First-principles data

Hg1 N3 (P21/c) by r2SCAN+rVV10 → formation enthalpy 0.53 eV atom⁻¹; vs experiment: formation enthalpy 0.7697 eV/atom (298 K)